Within PBEsol, Al4 Cr1 Ti2 Zn1 [P4/mmm, no. 123] is found to have a rigidity modulus of 86 GPa and an E of 211 GPa.

Al1 Nb1 O6 Pt1 [P-421m, no. 113] was studied in r²SCAN, where its atomic volume equals 10.5 Å^3/atom.

Within r²SCAN+rVV10, Cr1 Cu1 Pt3 S5 [P1, no. 1] (remark: the magnetic order is undecided) is found to have a magnetic moment per atom of 0.00 μ_B/atom.

Within r²SCAN, Nb5B3 [P63/mmc] is found to have an atomic volume of 14.3 Å^3/atom.